Simulation summary

We ran GGA-PBEsol on tetragonal BaCo2As2(101) surface (I4/mmm) (7.3 Å slab) and found that its workfunction is 3.82 eV.